Computed values

Compound & Space group & System & Method & Remark & Result \\
\hline
BaIrSi & P4/nmm & - & PBEsol & the magnetic order is undecided & max. atomic moment 0.03 Bohr magnetons; magnetisation μ_0M 0.03 T; magnitude of the spin polarization at the Fermi level 32 % \\
NiCuSb₂ (022̄1) surface & P3̄m1 & ISPIN = 1 & r²SCAN & - & electron work function 4.62 eV \\